With DFT-PBEsol, we obtain for InCdGaF6 [P312, #149] a reciprocal of the direction-averaged inverse hole effective mass of 1.240 m₀ and a median of the optical transition energies of 6.592 eV.

With hybrid DFT (HSE06), we obtain for CsHI2 [I4/mcm, #140] (under uniaxial strain of -1% in the [100] direction) a calculated electronic band gap of 4.77 eV.

With DFT (r2SCAN), we obtain for HfSc3Zn2Al6 [R3m, #160] a density of states within about 0.4 eV of the Fermi energy of 0.587 states/eV per atom.

With hybrid DFT (HSE06), we obtain for InAlSbAs [P3m1, #156] an electron effective mass m* of 0.07 m₀.